monoclinic ordered YSc₁.₅In₀.₅N₃ (P2/m, monoclinic), neutral Sc_Y defect, 24-atom cell, from the pure elements by PBEsol -> ΔEf -0.5 eV
trigonal ordered Ba₀.₂₅Ca₀.₇₅Al₂ (P3m1, trigonal), neutral Ca_Al defect (site 2 of 4), 36-atom cell, from the pure elements by HSE06 (remark: doubtful: it includes the strain energy of another functional's geometry) -> ΔEf 1.0 eV
tetragonal Rh₂ZnIn₅ (P4₂/m, tetragonal), neutral V_In defect (2-fold site), 32-atom cell, from the pure elements by r²SCAN+SOC (remark: doubtful: it includes the strain energy of another functional's geometry) -> ΔEf 1.4 eV
monoclinic LaPd₈Cu₄ (C2/m, monoclinic), neutral Pdᵢ defect, 26-atom cell, from the pure elements by rev-vdW-DF2 (remark: doubtful: it includes the strain energy of another functional's geometry) -> ΔEf 2.6 eV
CsTiO6I (P312), neutral Ar interstitial, 27-atom cell, from the pure elements by MACE-MPA-0 (machine-learned potential) -> ΔEf 0.8 eV
Li2ThTl2S4 (C2/m), neutral Th vacancy, 36-atom cell, from the pure elements by HSE06 (remark: doubtful: it includes the strain energy of another functional's geometry) -> ΔEf 8.5 eV
orthorhombic Rh₅GaS₈ (F222, orthorhombic), neutral Ga_Rh defect (6-fold site), 28-atom cell, from the pure elements by HSE06 (remark: doubtful: it includes the strain energy of another functional's geometry) -> ΔEf -0.5 eV
monoclinic Y₆PAs₅ (C2/m, monoclinic), neutral V_As defect (site 1 of 3), 36-atom cell, from the pure elements by LDA (remark: doubtful: it includes the strain energy of another functional's geometry) -> ΔEf 3.6 eV